Calculated properties

At the DFT (r2SCAN) level, Ag<sub>2</sub>Cr<sub>3</sub>Hf<sub>4</sub>Si<sub>3</sub>O<sub>24</sub> (space group R32) shows a rigidity modulus of 33 GPa and a Young's modulus E of 89 GPa.
According to DFT (r2SCAN), Ge<sub>3</sub>SiO<sub>8</sub> (space group Cmmm) has a rigidity modulus of 165 GPa and a Young's modulus E of 410 GPa.
According to DFT (r2SCAN), Mn<sub>2</sub>CoNi (space group Fm-3m) has a rigidity modulus of 108 GPa and a Young's modulus E of 271 GPa.
At the r²SCAN+rVV10 level, Ag<sub>3</sub>NOF<sub>8</sub> (space group P4/n) shows a rigidity modulus of 14 GPa and a Young's modulus E of 37 GPa.
According to DFT (r2SCAN), orthorhombic Ni<sub>2</sub>Si has a rigidity modulus of 72 GPa and a Young's modulus E of 195 GPa. In the lab, Ni2Si (Pnma) shows a Young's modulus of 160.88 GPa.
At the r²SCAN+rVV10 level, SnAs (space group P6<sub>3</sub>/mmc) shows a rigidity modulus of 17 GPa and a Young's modulus E of 45 GPa.
At the r²SCAN+rVV10 level, MgBr<sub>2</sub> (space group P-3m1) shows a rigidity modulus of 12 GPa and a Young's modulus E of 31 GPa.
According to r²SCAN+U, Cu2ZnTi2Ta2O12 (space group P1) has a rigidity modulus of 74 GPa and a Young's modulus E of 193 GPa.
According to DFT (r2SCAN), Ni<sub>14</sub>O<sub>15</sub> (space group I4/m) has a rigidity modulus of 94 GPa and a Young's modulus E of 246 GPa.
At the DFT (r2SCAN) level, Ni<sub>4</sub>Ru<sub>2</sub>Rh (space group I4/mmm) shows a rigidity modulus of 116 GPa and a Young's modulus E of 301 GPa.
According to r²SCAN+rVV10, KMgBi (space group P4/nmm) has a rigidity modulus of 15 GPa and a Young's modulus E of 37 GPa.
According to r²SCAN+U+rVV10, CrVO2(OH)2 (space group C2/m) has a rigidity modulus of 49 GPa and a Young's modulus E of 130 GPa.